| compound | case | functional | remark | result |
|---|---|---|---|---|
| the aqueous cleavage of the Si-N bond of Si(NH2)3-N(SiH3)2 (a cluster model of silicon nitride) by HF with H3PO4 | 3 further explicit waters, etchant at 1 mol/L, its parts already together, associative path | PBE0-D3(BJ)/SMD//B3LYP-D4 | this method missed its lab check | G_rel of the 4th TS (Si–F bond-breaking step, 25 °C, separated reactants as reference) -41.3 kJ/mol; Gibbs free energy of the fourth intermediate (adduct) relative to the separated reactants at 25 °C -51.2 kJ/mol; Gibbs free energy at 25 °C of adduct intermediate Int5 referenced to the infinitely separated reactants -68.6 kJ/mol; Gibbs free energy of intermediate 6 (adduct) relative to the separated reactants at 25 °C -110.3 kJ/mol; Gibbs free energy of TS7 relative to separated reactants (Si–O cleavage, 25 °C) -41.1 kJ/mol; Gibbs free energy of intermediate 7 (adduct) relative to the separated reactants at 25 °C -69.1 kJ/mol |
| Si–N bond cleavage in the silicon nitride cluster model Si(NH2)2(OH)-N(SiH3)2 by HF with H3PO4 in aqueous solution | 3 further explicit waters, etchant at 1 mol/L, its parts already together, associative path | PBE0-D3(BJ)/SMD//B3LYP-D4 | this method missed its lab check | G_rel of the 4th TS (Si–O bond-breaking step, 25 °C, separated reactants as reference) -49.2 kJ/mol; Gibbs free energy of the fourth intermediate (adduct) relative to the separated reactants at 25 °C -73.9 kJ/mol; Gibbs energy of the fifth transition state relative to the separated reactants (Si-O forms, 25 °C) -44.9 kJ/mol; Gibbs free energy at 25 °C of adduct intermediate Int5 referenced to the infinitely separated reactants -73.0 kJ/mol; Gibbs energy of the sixth transition state relative to the separated reactants (2 H transfers, 25 °C) -50.1 kJ/mol; Gibbs free energy of intermediate 6 (adduct) relative to the separated reactants at 25 °C -69.9 kJ/mol |
| Si–H bond of the cluster SiH(NH2)2–H (hydrogen-rich nitride/polysilazane model) oxidized by aqueous H2O2 | 3 further explicit waters, etchant at 1 mol/L, multistep oxidation | PBE0-D3(BJ)/SMD//B3LYP-D4 | this method missed its lab check | Gibbs free energy of the fourth transition state (3 H transfers) relative to the separated reactants at 25 °C 22.7 kJ/mol; Gibbs free energy of the fourth intermediate (adduct) relative to the separated reactants at 25 °C -37.9 kJ/mol; Gibbs energy of the fifth transition state relative to the separated reactants (H-O forms, Si-H breaks and O-O breaks, 25 °C) 5.2 kJ/mol; Gibbs free energy change from the separated reactants to the product complex at 25 °C -468.2 kJ/mol |